Calculated properties

[r2SCAN] rhombohedral SrCu₂Ag (R3m): interband ε2 (3 eV) = 5.7, interband ε2 (5 eV) = 2.8
[r2SCAN] orthorhombic Sr₂AgZn₃ (Fmmm): interband ε2 (0.5 eV) = 71, interband ε2 (0.75 eV) = 23, interband ε2 (1 eV) = 14, interband ε2 (1.25 eV) = 18, interband ε2 (1.5 eV) = 17, interband ε2 (2 eV) = 7.3
[r2SCAN] tetragonal LaAu₄Zn₂ (I4/mmm): interband ε2 (3 eV) = 11, interband ε2 (5 eV) = 5.8
[r2SCAN] tetragonal AgZn₈ (I4/mmm): interband ε2 (0.5 eV) = 136, interband ε2 (0.75 eV) = 94, interband ε2 (1 eV) = 56, interband ε2 (1.25 eV) = 29, interband ε2 (1.5 eV) = 18, interband ε2 (2 eV) = 10
[r2SCAN] tetragonal Y₂Ru₂In (P4/mbm): interband ε2 (3 eV) = 19, interband ε2 (5 eV) = 5.9
[r2SCAN] tetragonal PdPt₆Zn (P4/mmm): interband ε2 (3 eV) = 11, interband ε2 (5 eV) = 4.6
[r2SCAN] tetragonal Tb₂MgPd₂ (P4/mbm): interband ε2 (0.5 eV) = 68, interband ε2 (0.75 eV) = 48, interband ε2 (1 eV) = 50, interband ε2 (1.25 eV) = 28, interband ε2 (1.5 eV) = 21, interband ε2 (2 eV) = 13
[r2SCAN] tetragonal Ti₃Rh₂Au (P4/mmm): interband ε2 (0.5 eV) = 78, interband ε2 (0.75 eV) = 66, interband ε2 (1 eV) = 42, interband ε2 (1.25 eV) = 37, interband ε2 (1.5 eV) = 29, interband ε2 (2 eV) = 16
[r2SCAN+rVV10] BaAuSn2As (Cmcm): interband ε2 (0.5 eV) = 46, interband ε2 (0.75 eV) = 51, interband ε2 (1 eV) = 43, interband ε2 (1.25 eV) = 28, interband ε2 (1.5 eV) = 21, interband ε2 (2 eV) = 18
[r2SCAN] tetragonal Sc₂HfGaC (P4/mmm): interband ε2 (3 eV) = 24, interband ε2 (5 eV) = 9.4
[r2SCAN] orthorhombic La₅ScAg₆ (Immm): interband ε2 (0.5 eV) = 76, interband ε2 (0.75 eV) = 42, interband ε2 (1 eV) = 26, interband ε2 (1.25 eV) = 19, interband ε2 (1.5 eV) = 16, interband ε2 (2 eV) = 11
[r2SCAN] orthorhombic V₄AlC₂ (Cmcm): interband ε2 (3 eV) = 16, interband ε2 (5 eV) = 11
[r2SCAN] orthorhombic Hf₂PtN (Cmcm): interband ε2 (3 eV) = 11, interband ε2 (5 eV) = 8.8
[r2SCAN] Ca3Ir3Zn (Cmcm): interband ε2 (0.5 eV) = 48, interband ε2 (0.75 eV) = 26, interband ε2 (1 eV) = 19, interband ε2 (1.25 eV) = 18, interband ε2 (1.5 eV) = 17, interband ε2 (2 eV) = 17
[r2SCAN] tetragonal Sr₂NiSbN (P4/mmm): interband ε2 (0.5 eV) = 3.2, interband ε2 (0.75 eV) = 3.8, interband ε2 (1 eV) = 3.8, interband ε2 (1.25 eV) = 4.0, interband ε2 (1.5 eV) = 2.9, interband ε2 (2 eV) = 3.6
[r2SCAN] hexagonal Nb₄AuGeC₂ (P6̄m2): interband ε2 (3 eV) = 19, interband ε2 (5 eV) = 11
[r2SCAN] tetragonal VMn₅Ga₂ (I4/mmm): interband ε2 (0.5 eV) = 43, interband ε2 (0.75 eV) = 20, interband ε2 (1 eV) = 30, interband ε2 (1.25 eV) = 32, interband ε2 (1.5 eV) = 24, interband ε2 (2 eV) = 21
[r2SCAN] tetragonal SrMnFeC₂ (I4̄m2): interband ε2 (3 eV) = 6.2, interband ε2 (5 eV) = 8.5
[r2SCAN] monoclinic Sc₃AsSe₂ (C2/m): interband ε2 (3 eV) = 6.4, interband ε2 (5 eV) = 9.2
[r2SCAN] orthorhombic V₅Cr (Cmmm): interband ε2 (0.5 eV) = 77, interband ε2 (0.75 eV) = 37, interband ε2 (1 eV) = 21, interband ε2 (1.25 eV) = 19, interband ε2 (1.5 eV) = 21, interband ε2 (2 eV) = 24
[r2SCAN] tetragonal Sr₅AgGa₂ (I4/mcm): interband ε2 (0.5 eV) = 63, interband ε2 (0.75 eV) = 38, interband ε2 (1 eV) = 25, interband ε2 (1.25 eV) = 18, interband ε2 (1.5 eV) = 15, interband ε2 (2 eV) = 13
[r2SCAN] trigonal YScAu₂Si₂ (P3m1): interband ε2 (3 eV) = 14, interband ε2 (5 eV) = 9.6
[r2SCAN] hexagonal Sc₂HfB₆ (P6/mmm): interband ε2 (0.5 eV) = 38, interband ε2 (0.75 eV) = 12, interband ε2 (1 eV) = 4.8, interband ε2 (1.25 eV) = 2.4, interband ε2 (1.5 eV) = 1.4, interband ε2 (2 eV) = 5.6
[r2SCAN] Sc4IrCu3 (P4/mmm): interband ε2 (3 eV) = 7.7, interband ε2 (5 eV) = 10
[r2SCAN] monoclinic Y₃Mg₂In₄ (C2/m): interband ε2 (3 eV) = 16, interband ε2 (5 eV) = 5.7
[r2SCAN] orthorhombic MgAg₂ (Cmcm): interband ε2 (0.5 eV) = 51, interband ε2 (0.75 eV) = 49, interband ε2 (1 eV) = 25, interband ε2 (1.25 eV) = 16, interband ε2 (1.5 eV) = 9.7, interband ε2 (2 eV) = 3.8
[r2SCAN] orthorhombic Pd₄Cu₄Au₃ (Immm): interband ε2 (0.5 eV) = 61, interband ε2 (0.75 eV) = 24, interband ε2 (1 eV) = 25, interband ε2 (1.25 eV) = 23, interband ε2 (1.5 eV) = 21, interband ε2 (2 eV) = 14
[r2SCAN] orthorhombic Y₄CuS₂ (Cmcm): interband ε2 (3 eV) = 5.8, interband ε2 (5 eV) = 6.1
[r2SCAN+rVV10] BaMgAgBi2 (I-4m2): interband ε2 (0.5 eV) = 26, interband ε2 (0.75 eV) = 12, interband ε2 (1 eV) = 9.6, interband ε2 (1.25 eV) = 10, interband ε2 (1.5 eV) = 9.3, interband ε2 (2 eV) = 9.8
[r2SCAN] Ce2Ni7-type La₂Ni₇: interband ε2 (3 eV) = 14, interband ε2 (5 eV) = 8.6
[r2SCAN] orthorhombic YCu₆Zn₆ (Immm): interband ε2 (3 eV) = 7.2, interband ε2 (5 eV) = 6.7
[r2SCAN+rVV10] orthorhombic K₂Ag₂Te₃ (Cmcm): interband ε2 (3 eV) = 3.3, interband ε2 (5 eV) = 7.4